Computed values

SnGe [F-43m], -1.5% biaxial strain in the (001) plane; PET-OMAD-S (machine-learned potential); strain energy: 3.104 meV atom⁻¹; average in-plane stress (tensile positive): -1.169 GPa
magnesium cyanamide (MgCN$_2$) [R$\bar{3}$m], -1.2% biaxial strain in the (0001) plane; MACE-MPA-0 (machine-learned potential); strain energy: 2.350 meV atom⁻¹; average in-plane stress (tensile positive): -2.769 GPa
fluorite-type platinum dialuminide [Fm$\bar{3}$m], +1.5% biaxial strain in the (110) plane; MEAM (force field); strain energy: 5.027 meV atom⁻¹; average in-plane stress (tensile positive): 2.794 GPa
gallium arsenide (GaAs), +2.25% shear strain between [110] and [001]; PBE+D3; strain energy: 2.023 meV atom⁻¹; shearing stress: 1.177 GPa
BaAlGeH [P3m1], +2% biaxial strain in the (0001) plane, other dimensions held; BLYP; strain energy: 6.644 meV atom⁻¹; average in-plane stress (tensile positive): 2.171 GPa
zincblende cadmium sulfide [F$\bar{4}$3m], +1.2% biaxial strain in the (001) plane; Stillinger-Weber (force field); strain energy: 2.601 meV atom⁻¹; average in-plane stress (tensile positive): 1.376 GPa
mercuric fluoride (HgF$_2$) [Fm$\bar{3}$m], -0.8% uniaxial strain along [111]; PBE+D3(BJ); strain energy: 0.082 meV atom⁻¹; uniaxial stress (tension positive): -0.179 GPa
cubic strontium fluoride, -2.4% biaxial strain in the (001) plane, other dimensions held; DFT (LDA); strain energy: 11.35 meV atom⁻¹; average in-plane stress (tensile positive): -5.251 GPa
tetragonal barium peroxide, +4.5% shear strain between [110] and [001]; PET-MAD-S 1.6 (machine-learned potential); strain energy: 3.366 meV atom⁻¹; shearing stress: 1.482 GPa
lutetium (Lu) [P6$_3$/mmc], +3% biaxial strain in the (0001) plane; MACE-MPA-0 (machine-learned potential); strain energy: 12.57 meV atom⁻¹; average in-plane stress (tensile positive): 2.153 GPa
zinc oxide (ZnO), -0.5% biaxial strain in the (0001) plane; Tersoff (force field); strain energy: 0.408 meV atom⁻¹; average in-plane stress (tensile positive): -1.116 GPa
ordered CdS$_{0.5}$Se$_{0.5}$ [P$\bar{4}$m2], -2.4% biaxial strain in the (001) plane, other dimensions held; MACE-MPA-0 (machine-learned potential); strain energy: 9.995 meV atom⁻¹; average in-plane stress (tensile positive): -2.490 GPa
ordered Sc$_{0.5}$In$_{0.5}$N [R$\bar{3}$m], +1.2% biaxial strain in the (10-10) plane; MACE-MPA-0 (machine-learned potential); strain energy: 3.208 meV atom⁻¹; average in-plane stress (tensile positive): 3.416 GPa
zinc-blende ZnS [F-43m], -3% biaxial strain in the (001) plane; Stillinger-Weber (force field); strain energy: 13.10 meV atom⁻¹; average in-plane stress (tensile positive): -4.125 GPa
L11 PtCu, +4.5% uniaxial strain along [0001]; EAM (force field); strain energy: 16.33 meV atom⁻¹; uniaxial stress (tension positive): 9.330 GPa
gallium antimonide (GaSb), +2% biaxial strain in the (110) plane, other dimensions held; DFT (PBEsol); strain energy: 7.928 meV atom⁻¹; average in-plane stress (tensile positive): 2.298 GPa
2H-LiNbS$_2$ [P6$_3$/mmc], -0.5% uniaxial strain along [0001]; DFT (PBEsol); strain energy: 0.208 meV atom⁻¹; uniaxial stress (tension positive): -0.628 GPa
zincblende beryllium sulfide, +3% uniaxial strain along [111], other dimensions held; PET-OMAD-S (machine-learned potential); strain energy: 7.414 meV atom⁻¹; uniaxial stress (tension positive): 5.518 GPa
ordered ZnS$_{0.5}$Se$_{0.5}$ [P3m1], -1% biaxial strain in the (0001) plane; MACE-MPA-0 (machine-learned potential); strain energy: 1.837 meV atom⁻¹; average in-plane stress (tensile positive): -1.359 GPa
CaC2-type lanthanum dicarbide, -1% uniaxial strain along [110]; MACE-MPA-0 (machine-learned potential); strain energy: 0.848 meV atom⁻¹; uniaxial stress (tension positive): -1.589 GPa
hcp silver, +2% uniaxial strain along [1-100]; CHGNet 0.3.0 (machine-learned potential); strain energy: 1.114 meV atom⁻¹; uniaxial stress (tension positive): 1.034 GPa
rubidium azide (RbN$_3$) [P4/mmm], +1.5% biaxial strain in the (100) plane; DFT (r2SCAN); strain energy: 1.192 meV atom⁻¹; average in-plane stress (tensile positive): 0.854 GPa
platinum (Pt), +1.2% shear strain between [110] and [001]; MEAM (force field); strain energy: 0.524 meV atom⁻¹; shearing stress: 0.931 GPa
cubic rhenium trioxide [Pm$\bar{3}$m], -2.25% uniaxial strain along [110], other dimensions held; PET-OMAD-S (machine-learned potential); strain energy: 9.033 meV atom⁻¹; uniaxial stress (tension positive): -9.969 GPa
Mg2Si [Fm-3m], +3% uniaxial strain along [001], other dimensions held; PET-OMat-S (machine-learned potential); strain energy: 7.198 meV atom⁻¹; uniaxial stress (tension positive): 3.330 GPa
zincblende aluminum phosphide, +1.2% shear strain between [110] and [001]; PBEsol+D3(BJ); strain energy: 0.542 meV atom⁻¹; shearing stress: 0.722 GPa
C [R-3m], -3% biaxial strain in the (0001) plane, other dimensions held; r2SCAN+rVV10; strain energy: 68.96 meV atom⁻¹; average in-plane stress (tensile positive): -43.52 GPa
GeSiC2 [P-6m2], +1.5% shear strain between [11-20] and [0001]; r2SCAN+rVV10; strain energy: 0.084 meV atom⁻¹; shearing stress: 0.115 GPa
gallium nitride (GaN), -2% biaxial strain in the (0001) plane; SCAN; strain energy: 12.90 meV atom⁻¹; average in-plane stress (tensile positive): -9.013 GPa
rutile ruthenium dioxide, +3% biaxial strain in the (001) plane; GFN1-xTB (tight binding); strain energy: 17.35 meV atom⁻¹; average in-plane stress (tensile positive): 7.324 GPa
lonsdaleite silicon, +3% biaxial strain in the (0001) plane, other dimensions held; PW91; strain energy: 24.64 meV atom⁻¹; average in-plane stress (tensile positive): 5.886 GPa
NaCl-type strontium oxide, -0.5% biaxial strain in the (111) plane; PET-MAD-S 1.6+D3(BJ) (machine-learned potential); strain energy: 0.565 meV atom⁻¹; average in-plane stress (tensile positive): -1.003 GPa